{"formula": "single Mo adatom on Mo(110) with 25% of the surface-layer atoms replaced by Ag", "xc": "RPBE", "remark": "not checked against measurements; the added element's arrangement is assumed", "Ed (hopping, easiest direction) [eV]": 1.594, "adatom–substrate atom exchange barrier [eV]": 1.157}
{"formula": "Sn-substituted Pca2₁ HfO₂, 12.5% of cation sites", "case": "zero external stress, one special quasi-random Hf₂₈Sn₄O₆₄ cell, domain-wall-free switching with interchange of the spacer and polar layers", "xc": "DFT (PBEsol)", "remark": "the same calculation in r2SCAN+rVV10 missed its lab check; real films switch at far lower fields", "intrinsic Ec from the steepest slope of the path (forward) [MV/cm]": 12.9, "intrinsic coercive field for backward switching, from the steepest slope of the energy path [MV/cm]": 13.3}
{"formula": "rocksalt-structured MgO/CaO superlattice with (001) interfaces", "case": "3/1 cation-plane stacking, zero stress, P4/mmm symmetry", "xc": "r2SCAN+rVV10", "remark": "not checked against measurements", "fractional contribution of oxygen to the valence band edge": 0.97, "CBM Mg fraction": 0.45, "CBM O fraction": 0.43, "CBM Ca fraction": 0.12}
{"formula": "layered hexagonal phase of GaN with a lanthanum cation fraction of 33.3%, constrained to stay flat", "case": "fully relaxed, single Ga₃₂La₁₆N₄₈ SQS", "xc": "DFT-LDA", "remark": "not checked against measurements", "energy referenced to the wurtzite polymorph [meV per formula unit]": 293.7}
{"formula": "InGaZnO₄", "sg": "P2/m", "case": "S_O, ordered-cation cell, O site, neighbours 1 Ga + 3 In, d_avg = 2.15 Å, M = 1 μB (q = +5), M = 0 μB (q = +4), metastable at q = +4", "xc": "HSE06 hybrid DFT", "remark": "it has rearranged away from the named sites; one charge is never the lowest (negative U); an unsure charge correction", "charge-state transition level (4+/5+) referenced to the VBM [eV]": 0.27, "charge-state transition level (4+/5+) under the CBM [eV]": 2.75}
{"formula": "amorphous In-Ga-Zn oxide (In:Ga:Zn = 1:1:2)", "case": "Zn atom (bonded to 5 O; 2.83 Å from the defect) at interstitial H (charge +1; as a hydroxyl; nearest metals In at 2.5 Å, In at 2.6 Å, Zn at 2.7 Å, In at 2.8 Å and Zn at 2.8 Å)", "xc": "r2SCAN meta-GGA", "remark": "such values missed their lab check; a learned potential made the glass", "C_Q (e²qQ/h) of ⁶⁷Zn [MHz]": 31.4, "electric-field-gradient (EFG) asymmetry η": 0.08}
{"formula": "aqueous half-reaction [MoO2(OH)2(H2O)] + e⁻ ⇌ [MoO(OH)4]⁻", "xc": "PBE0-D3(BJ)/SMD//B3LYP-D4 with 12 explicit outer waters", "remark": "the method's mean absolute error on like measurements is 0.19 V", "E° vs SHE [V]": 0.01}
{"formula": "molybdenum cluster (n = 5) on a monolayer WS₂ support", "case": "without surface reaction", "xc": "rev-vdW-DF2", "remark": "the same calculation in r2SCAN+rVV10 missed its lab check; rests on an intact structure that is metastable against reacting with the surface", "energy of the heaped or upright form less the flat-lying form [eV]": -1.62}
{"formula": "Cu adatom on the (100) surface of fcc Cu", "case": "surface reconstruction not considered", "xc": "RPBE", "remark": "not checked against measurements", "E_form vs. bulk [eV]": 0.55}
{"formula": "hexagonal TaB₂", "xc": "RPBE", "remark": "not checked against measurements", "total Fermi surface area, summed over both spins [Å⁻²]": 52.1, "average carrier speed at the Fermi level [×10⁵ m/s]": 9.54, "density of states at the Fermi level [states/(eV atom)]": 0.336}
{"formula": "reaction CH₃C(O)CC(CH₃)O* + O* → CH₃C(O)CC(CH₂)O* + OH* on the Ir(211) surface", "xc": "optB88-vdW//rev-vdW-DF2", "remark": "the same calculation in rev-vdW-DF2 missed its lab check", "activation energy relative to the separately adsorbed reactants [eV]": 1.53}
{"formula": "hexagonal La₂O₃", "sg": "P3̄m1", "case": "Rh_La", "xc": "r2SCAN with HSE06 band edges", "remark": "less sure for a partly filled d or f shell; r2SCAN misplaces the host's 4f levels; the host's gap may be too narrow", "charge-state transition level (4-/2-) referenced to the VBM [eV]": 4.13, "charge-state transition level (4-/2-) under the CBM [eV]": 1.15}